DFT results

At the optB88-vdW//rev-vdW-DF2 level, MoOF(ads) → MoO(ads) + F(ads) on the Mo(110) surface (remark: this method puts whole depositions too far uphill) shows a reaction energy E$_{rxn}$, non-interacting separate adsorbates of 0.50 eV.